Compound  Case  Functional  Remark  O 1s binding energy shift in the initial-state approximation, relative to the O mean in the pristine film [eV]
amorphous InGaZnO4 (cooled at 3 K/ps)  O atom (neighbours Ga at 1.84 Å (which has 4 O), Ga at 1.86 Å (4 O), In at 2.18 Å (5 O)), defect-free, quenched sample 3  r²SCAN  not checked against measurements; a learned potential made the glass  0.31